Crystal & Symmetry & Functional & Result \\
\hline
CsAgTe (cesium silver telluride) & I4/mmm & r²SCAN+rVV10 & total magnetic moment per atom 0.00 μB per atom \\
Th-Pa-Co compound ThPa₈Co₆ & R-3 & DFT-r2SCAN & bulk modulus K 127 GPa \\
BiAuSe₂ (bismuth gold selenide) & P-3m1 & HSEsol & total magnetic moment per atom 0.00 μB per atom \\
BaY₂S₄ (barium yttrium sulfide) & C2/m & r²SCAN+rVV10 & total magnetic moment per atom 0.00 μB per atom \\
Co1 O6 Se2 Zn1 & Pnn2 & r²SCAN+U & atomic volume 16.2 Å³ per atom \\
Mg₃B₄ (magnesium boride) & P6/mmm & DFT-r2SCAN & atomic volume 11.6 Å³ per atom \\
Ti2NSe & P63/mmc & DFT-PBE & bulk modulus K 166 GPa \\
Ba1 Se1 Te1 & Ima2 & DFT-r2SCAN & atomic volume 35.5 Å³ per atom \\